DFT (PBEsol) gives TiNaNBr (space group R3m) a magnetic moment of 0.24 μ_B/atom.

SCAN predicts that Ba3Mn2O8 (space group R-3m) has a magnetic moment of 0.31 μ_B/atom.